We ran r2SCAN+rVV10 on Cu2GeTe3 in Pm and found that its second-highest principal plasma energy divided by the highest is 0.90, its fraction of incident solar radiation absorbed by a flat surface is 58 %, its visible light transmittance of a film 10 nm thick is 53 %, its plasmonic quality factor −ε1/ε2 at 1064 nm is 0.32, its spectral reflectance at 1064 nm is 52 % and its polarization contrast in reflectance at 1064 nm is 37 points.
We ran r2SCAN+rVV10 on the (112) surface of orthorhombic ordered Sn₀.₅Ge₀.₅Se₀.₅S₀.₅ in Pmc2₁, #26 and found that its surface energy σ is 0.5 J m-2.